[PET-OMat-S (machine-learned potential)] ZnSnN2 (R-3m, No. 166): formation energy = 0.25 eV per atom
[r2SCAN+rVV10] LiMgBO3 (C2/c, No. 15) (remark: doubtful): hole mass (harmonic mean over directions) = 2.126 m_e
[PBEsol] TaW2Mo (P2/m), +2.25% biaxial strain in the (001) plane: lattice constant a = 2.819 Å, lattice constant b = 4.594 Å, lattice constant c = 5.162 Å, density = 16.30 g/cm³, mean distance to the nearest neighbour = 2.696 Å, shortest distance from Mo to its first shell of neighbours = 2.698 Å
[GFN1-xTB (tight binding)] SnSi5 (P-3m1): lowest optical phonon at the zone centre (negative if imaginary) = 33.59 cm⁻¹
[PBE+D3(BJ)] wurtzite InP (P63mc, No. 186): bulk modulus = 64 GPa [experiment: InP (zincblende, F-43m): bulk modulus 71.1 GPa (ultrasonic)]
[PET-MAD-S 1.6 (machine-learned potential)] VBGe2 (R3m): elastic constant C11 = 184.1 GPa, elastic constant C12 = 100.3 GPa, elastic constant C13 = 84.38 GPa, elastic constant C33 = 131.5 GPa, elastic constant C44 = -865.3 GPa
[WC] WTi3Si2Ge2 (Pm): density of states within about 0.2 eV of the Fermi level = 0.524 states/eV per atom
[PBE] ReNbMo2S8 (P-6m2, No. 187) (remark: doubtful: it includes the strain energy of another functional's geometry): formation energy = -0.81 eV per atom
[PBEsol] Eu3Pt4In4 (I-43m, No. 217): density of states within about 0.4 eV of the Fermi level = 1.273 states/eV per atom, spin polarisation near the Fermi level = 68.76 %, largest spin moment on one atom = 6.589 μB
[PBE+D3(BJ)] PbSi4C5 (P3m1, No. 156): hole mass (harmonic mean over directions) = 0.619 m_e
[PBE] TiVC2 (R-3m): volume = 9.6 Å³ per atom
[PBEsol] KNbO3 (Amm2, No. 38), input structure: Amm2 (No. 38): energy relative to the P4mm structure = -2.01 meV/atom
[PBEsol] MoVS4, 2D form, -1% in-plane uniaxial strain perpendicular to the shortest lattice vector: density of states within about 0.2 eV of the Fermi level = 0.540 states/eV per atom, energy relative to the unstrained cell = 1.129 meV/atom, uniaxial stress, positive in tension = -1.105 N/m
[SCAN] K3Cl2Br (P-3m1), +2% biaxial strain in the (0001) plane: calculated smallest direct gap = 5.384 eV
[PBE] CoPtAsI (P3m1): density of states within about 0.2 eV of the Fermi level = 0.637 states/eV per atom, mean Fermi velocity = 2.507 10⁵ m/s, spin polarisation near the Fermi level = -26.23 %, largest spin moment on one atom = 0.355 μB
[PBE] Ag2IBr (P4/mmm, No. 123): formation energy = -0.08 eV per atom